According to r2SCAN+rVV10, anatase TiO2 co-doped with 2 In substituting for Ti and 2 interstitial Li per 8 formula units (lowest in energy of the arrangements tried, cell shape and volume relaxed, space group P1) (remark: not checked against measurements) has a mean distance between titanium and its coordinating neighbours of 1.943 angstrom, a Ti-site ECoN of 5.5, a mean distance between indium and its coordinating neighbours of 2.135 angstrom, an In-site ECoN of 5.9, a mean distance between lithium and its coordinating neighbours of 1.963 angstrom and a Li-site ECoN of 4.5.